First-principles data

hollandite-type KIr4O8 (I4/m, no. 87), +2% [001] uniaxial strain / DFT-PBE / mean transverse strain: -0.630 %
LiZnSb (P63mc), -1.2% uniaxial strain along [010] / DFT (LDA) / mean transverse strain: 0.336 %
CaFCl (P6_3/mmc, no. 194), -0.75% [1-100] uniaxial strain / DFT-PBE / mean transverse strain: 0.319 %
NbSiC2 (P3m1), +1% uniaxial strain along [11-20] / DFT-PBEsol / mean transverse strain: -0.251 %
tetragonal BiOCl, -2% [001] uniaxial strain / PBE+D3(BJ) / mean transverse strain: 0.405 %
CoZrP2 (P4/nmm), +3% uniaxial strain along [001] / DFT-PBE / mean transverse strain: -0.760 %
V2Co3Cu3 (C2/m, no. 12), -3% [001] uniaxial strain / DFT-PBEsol (remark: doubtful) / mean transverse strain: 1.182 %
Ce2MnN2Cl2 (I4/mmm), +1% uniaxial strain along [001] / DFT-PBEsol / mean transverse strain: -0.136 %
Tl2SbBi (P4/mmm, no. 123), +2% [001] uniaxial strain / DFT-PBEsol / mean transverse strain: -0.661 %
LaInO3 (R-3c, no. 167), +1% [0001] uniaxial strain / DFT-PBEsol / mean transverse strain: -0.224 %
hexagonal Ge2Sb2Te5 (P-3m1, no. 164), -1% [1-100] uniaxial strain / rev-vdW-DF2 / mean transverse strain: 0.304 %
VSnS4 (P-3m1, no. 164), -2% [1-100] uniaxial strain / PBE+D3(BJ) / mean transverse strain: 0.569 %
ordered In0.5Ga0.5N (P3m1, no. 156), +0.75% [1-100] uniaxial strain / DFT-PBEsol / mean transverse strain: -0.204 %
NbNO (I4_1md, no. 109), -1% [110] uniaxial strain / DFT-PBE / mean transverse strain: 0.421 %
NbFeCo3Cu3 (P-4m2), -1.2% uniaxial strain along [001] / DFT-PBEsol / mean transverse strain: 0.458 %
ordered Hf0.2Ti0.8N (R-3m, no. 166), -0.75% [11-20] uniaxial strain / DFT-PBE / mean transverse strain: 0.182 %
FeZnTe2 (P-4m2), +1.2% uniaxial strain along [110] / rev-vdW-DF2 / mean transverse strain: -0.390 %
CdScInO4 (R3m), +3% uniaxial strain along [0001] / DFT-PBE / mean transverse strain: -0.723 %
ordered Zr0.5Ti0.5O2 (I-4m2, no. 119), -2.4% [110] uniaxial strain / DFT-PBEsol / mean transverse strain: 1.015 %
Ta2NbCo9 (P-3m1, no. 164), +3% [11-20] uniaxial strain / DFT-r2SCAN / mean transverse strain: -0.747 %
Cu2Cd3P10 (R3m, no. 160), -0.5% [1-100] uniaxial strain / DFT-PBEsol / mean transverse strain: 0.131 %
wurtzite InP (P63mc), -1.6% uniaxial strain along [1-100] / DFT-PBEsol / mean transverse strain: 0.446 %
CdHgTe2 (P4/mmm), +0.75% uniaxial strain along [001] / DFT (LDA) / mean transverse strain: -0.178 %
Y2Ni3PCl (R3m), -1% uniaxial strain along [0001] / DFT-PBE / mean transverse strain: 0.394 %
AlBNP (P-6m2), +2% uniaxial strain along [11-20] / PBE+D3(BJ) / mean transverse strain: -0.389 %
Ti2ZrS3Se3 (P3m1, no. 156), +3% [1-100] uniaxial strain / rev-vdW-DF2 / mean transverse strain: -0.640 %
chalcopyrite MgSiN2 (I-42d), +0.8% uniaxial strain along [001] / DFT-PBE / mean transverse strain: -0.301 %
h-BN, +1.5% [1-100] uniaxial strain / rev-vdW-DF2 / mean transverse strain: -0.126 %
ZrSnS3Se (P3m1), +0.75% uniaxial strain along [1-100] / PBE+D3(BJ) / mean transverse strain: -0.172 %
wurtzite BeO (P6_3mc, no. 186), +2% [11-20] uniaxial strain / DFT-PBEsol / mean transverse strain: -0.407 %
tetragonal PbTiO3 (P4mm, no. 99), +2.4% [001] uniaxial strain / DFT-PBE / mean transverse strain: -0.422 %
ordered Cd0.75Hg0.25S (P3m1, no. 156), +1% [11-20] uniaxial strain / DFT-r2SCAN / mean transverse strain: -0.375 %